{"formula": "Rh3Co", "sg": "P63/mmc", "case": "(30-31) facet", "xc": "r2SCAN", "electron work function [eV]": 4.9}
{"formula": "Hf4Zn2N3", "sg": "P-3m1", "xc": "r2SCAN", "shear modulus G [GPa]": 88, "Young's modulus (Y) [GPa]": 224}
{"formula": "CsSc20S22", "sg": "Pmm2", "xc": "r2SCAN+rVV10", "average surface energy of the equilibrium crystal shape [J m-2]": 0.55, "fraction of the Wulff shape covered by the predominant {hkl} family [%]": 63, "ECS flatness": 3.08, "elongation of the equilibrium crystal shape": 1.02, "equilibrium morphology sphericity": 0.71, "formation energy of a 5-nanometer particle [eV atom⁻¹]": -2.036}
{"formula": "LiY2CuSe4", "sg": "Pmn21", "case": "(011) surface", "xc": "r2SCAN", "surface formation energy [J m-2]": 0.4}